Computed values

When orthorhombic CsTlGeCl5Br (Imm2) is calculated with DFT (PBEsol) (remark: doubtful), the mh* (harmonic average over directions) is 1.249 m_e.

When rhombohedral InGa5B2P8 (R3m) is calculated with DFT (r2SCAN) (remark: doubtful: the gap is so narrow that the bands may be inverted), the mh* (harmonic average over directions) is 0.355 m_e.

When trigonal Li3Lu2ScTe6 (P-31m) is calculated with rMS-RPBEl, the mh* (harmonic average over directions) is 0.302 m_e and the energy of mixing ΔE_mix (reference states: LiLuTe2 and LiScTe2, both in space group P-3m1) is 2.088 meV/atom.

We ran DFT (LDA) on tetragonal RbIn4I5 (I4/m) and found that its mh* (harmonic average over directions) is 0.405 m_e.

When LiNbPtCd (F-43m) is calculated with WC, the mh* (harmonic average over directions) is 0.260 m_e.

When trigonal Zn4STe3 (P3m1) is calculated with r2SCAN+D3(BJ), the mh* (harmonic average over directions) is 0.293 m_e.

When tetragonal LiMg2GaS4 (I-42m) is calculated with SG4, the mh* (harmonic average over directions) is 0.709 m_e.

When monoclinic Cs6Au2I3Br (C2) is calculated with WC (remark: doubtful), the mh* (harmonic average over directions) is 2.131 m_e.

When monoclinic Sc2AlInO6 (P2_1/c) is calculated with DFT (PBEsol) (remark: doubtful), the mh* (harmonic average over directions) is 2.324 m_e.

We ran DFT (LDA) on trigonal ScInAlN3 (P3m1) and found that its mh* (harmonic average over directions) is 0.677 m_e.

We ran LDA+U on orthorhombic ZnCd3S2Te2 (Fmm2) and found that its mh* (harmonic average over directions) is 0.193 m_e.

When orthorhombic CsAgSiC (Ama2) is calculated with DFT (r2SCAN) (remark: doubtful), the mh* (harmonic average over directions) is 2.918 m_e.

When trigonal K3Ta2BiO9 (P-3m1) is calculated with HISS (remark: doubtful), the mh* (harmonic average over directions) is 1.284 m_e.

We ran r2SCAN+rVV10 on rhombohedral LiMn2IO6 (R3) and found that its mh* (harmonic average over directions) is 1.474 m_e and its largest local magnetic moment (spin contribution) is 4.048 μ_B.

When orthorhombic Ag3NbS2Se2 (Cmm2) is calculated with DFT (r2SCAN), the mh* (harmonic average over directions) is 0.714 m_e.

We ran DFT (r2SCAN) on trigonal Al2AsSb (P3m1) and found that its mh* (harmonic average over directions) is 0.262 m_e.

When Mg2CdZnTe4 (P-42m) is calculated with r2SCAN+D3(BJ)-ATM, the mh* (harmonic average over directions) is 0.341 m_e.

We ran DFT (r2SCAN) on rhombohedral KTlPb2Cl6 (R3) and found that its mh* (harmonic average over directions) is 0.544 m_e.

When tetragonal CuAl3Sb2Te2 (P-4m2) is calculated with DFT (PBEsol), the mh* (harmonic average over directions) is 0.220 m_e, the polycrystalline shear modulus in the Voigt-Reuss-Hill approximation is 26.87 GPa, the polycrystalline Young's modulus (Hill) is 69.41 GPa, the c11 is 97.58 GPa and the c12 is 25.53 GPa.

We ran DFT (LDA) on rhombohedral K3SbS3 (R3m) and found that its mh* (harmonic average over directions) is 1.367 m_e.

We ran DFT (PBEsol) on trigonal Mg2CdZn3S6 (P3m1) (remark: doubtful) and found that its mh* (harmonic average over directions) is 0.632 m_e.

We ran rVV10 on monoclinic GaSeF (P2_1/m) (remark: doubtful) and found that its mh* (harmonic average over directions) is 1.705 m_e.

When orthorhombic K2PtSb2 (Cmcm) is calculated with r2SCAN+SOC (remark: doubtful), the mh* (harmonic average over directions) is 1.195 m_e.

We ran DFT (PBEsol) on tetragonal Li2CuAsS4 (I-42m) (remark: doubtful) and found that its mh* (harmonic average over directions) is 0.851 m_e.

We ran WC on monoclinic Ba4RhAsBrCl (P2/m) (remark: doubtful) and found that its mh* (harmonic average over directions) is 0.877 m_e.

When rhombohedral Cs3SbF6 (R3) is calculated with DFT (r2SCAN) (remark: doubtful), the mh* (harmonic average over directions) is 4.641 m_e.

We ran rVV10 on Tl2ICl (Amm2) and found that its mh* (harmonic average over directions) is 0.357 m_e, its polycrystalline shear modulus in the Voigt-Reuss-Hill approximation is 6.22 GPa, its polycrystalline Young's modulus (Hill) is 16.78 GPa and its isotropic Poisson ratio (VRH) is 0.348.

We ran hybrid DFT (HSE06) on monoclinic ZnGe4O9 (C2) (remark: doubtful) and found that its mh* (harmonic average over directions) is 3.591 m_e.

When monoclinic SrCaYAgSe4 (P2/m) is calculated with r2SCAN+D3(BJ)-ATM, the mh* (harmonic average over directions) is 0.582 m_e and the Γ-point frequency of the computational cell's topmost phonon branch is 233.3 cm^-1.

We ran AM05 on Mg4S2SeTe (P4mm) and found that its mh* (harmonic average over directions) is 0.487 m_e.

When monoclinic SrGeSe2 (Cm) is calculated with vdW-DF-C09 (remark: doubtful), the mh* (harmonic average over directions) is 0.278 m_e.

When trigonal Pb2MgS3 (P-3m1) is calculated with GLLB-SC, the mh* (harmonic average over directions) is 0.286 m_e.